With PBEsol on rescaled r²SCAN geometries, we obtain for cleavage fracture on a (10-10) plane decorated with Be_Al substitutional defects in AlN (P6_3mc, hexagonal) (wurtzite structure, 1.62 Be per nm² or 1 per 4 primitive cells of the plane, neutral cell, cut between atomic planes 1.79 Å apart, with Al and N outermost on both sides) (remark: not checked against measurements) a change in the rigid work of separation per Be atom (from the pure crystal's) of -0.70 eV, a peak traction (in rigid separation, estimated at r2SCAN's peak opening) of 41.3 GPa and a relative change in the peak traction (from the pure crystal's, estimated at r2SCAN's peak opening) of -2.0 %.

With a collision-limit estimate on ωB97M-V//PBE0-D3(BJ), we obtain for the gas-phase reaction Ga(acac)3 → Ga(acac)2 + acac (acac: acetylacetonato) (remark: not checked against measurements; the program warned about an electronic state) a log10 of an upper bound on the high-pressure rate constant in s⁻¹ (200 °C) of -26.8, a log10 of an upper bound on the high-pressure rate constant in s⁻¹ (300 °C) of -18.4 and a log10 of an upper bound on the high-pressure rate constant in s⁻¹ (400 °C) of -12.5.

With ωB97X-D3(BJ), we obtain for gaseous CClBr2I⁻ (doublet, anion of: dibromochloroiodomethane) a Hirshfeld spin population on each Br atom of 0.07 and a Hirshfeld spin population on the I atom of 0.43.

Calculations on GaMe3 adsorbed on hydroxylated wurtzite ZnO(0001), with 5.6 bridging OH per nm² (coverage 0.92 per nm², intact) with r²SCAN+rVV10 (remark: not checked against measurements; the slab has an unscreened polarization field; at best metastable, as a reacted form is lower in r2SCAN+rVV10; a bond of the surface opens) yield an adsorption energy (negative if bound) of -1.72 eV.

Calculations on a C atom (bonded to 2 C and O) of intact adsorbed acetylacetone (enol) on adsorbate-free Al(111) (coverage 0.91 per nm²) with r²SCAN ΔSCF on r²SCAN+rVV10 geometries (remark: its lab check passed, but had no case like this) yield a core-level C 1s binding energy (from the Fermi level, calibrated to one measured line) of 285.71 eV.

Calculations on CH3CH2I/W(110) with detailed balance with unit sticking on optB88-vdW//rev-vdW-DF2 (remark: the same calculation in rev-vdW-DF2 missed its lab check on binding energies) yield a log10 of the desorption rate constant in s⁻¹ (200 °C) of 2.5, a log10 of the desorption rate constant in s⁻¹ (300 °C) of 4.9 and a log10 of the desorption rate constant in s⁻¹ (400 °C) of 6.5.

With r²SCAN+rVV10, we obtain for Ru_6/TiO2(110) (rutile, clean surface) (lowest heaped or upright form) (remark: depends on the slab's thickness) a shortest Ru-Ru distance within the cluster of 2.25 Å, a shortest distance to a surface O atom of 2.10 Å, a net Bader charge on the cluster of 1.09 e, a net Hirshfeld spin moment on the cluster of 1.8 μB and an adhesion energy against the free cluster frozen in this shape (positive if bound) of 7.55 eV.

With r²SCAN+rVV10, we obtain for a shorted capacitor of wurtzite AlN (0001) between Ir(110) electrodes (8 cation planes thick, fcc Ir strained to fit the film, abrupt single-domain model, planes counted from the interface that the polarization points away from) (remark: not checked against measurements) a mean cation Bader charge in cation plane 7 of 2.40 e and a mean cation Bader charge in cation plane 8 of 2.33 e.

With PBE0-D3(BJ)//ωB97X-D3(BJ), we obtain for electron-impact cracking of RuOF4 gas to RuOF3⁺ + F + 2e⁻ (remark: not checked against measurements) a thermochemical threshold energy at 0 K of 13.68 eV.

Calculations on the gas-phase ion-pair formation e⁻ + SiCl(NHMe) → Si(NHMe)⁺ + Cl⁻ + e⁻ with CCSD(T)//ωB97X-D3(BJ) (remark: not checked against measurements) yield a thermochemical threshold energy at 0 K of 7.58 eV.

Calculations on an O atom (bonded to 1 Ga and 2 Zn; 1.70 Å from the defect) at interstitial H (charge +1; as a hydroxyl; nearest metals Ga at 2.4 Å, Zn at 2.5 Å, Zn at 2.5 Å, Zn at 2.6 Å and Zn at 2.8 Å) in a-Ga-Zn-O (cation ratio Ga:Zn = 1:2) with DFT-r2SCAN (remark: such values missed their lab check; a learned potential made the glass; includes a lasting rearrangement of the glass) yield a quadrupole coupling C_Q of ¹⁷O of 3.76 MHz and a field-gradient asymmetry η of 0.32.

With r²SCAN + T-matrix and Boltzmann transport, we obtain for a N-for-O substitution in rutile O2Sn (charge -1, no free-carrier scattering, averaged over directions) (remark: this method missed its lab check on dopants that give free carriers; the defect's scattering is probably a little low) a threshold defect concentration (lowering the lattice thermal conductivity at 300 K by 10%) of 2e+20 cm⁻³.